formula, symmetry, theory, density [g/cm³], energy above competing phases [meV/atom], cohesive energy [eV/atom]
yttrium titanium nitride YTi3N5, "Cm, No. 8", DFT-r2SCAN, 4.44, 148, 6.32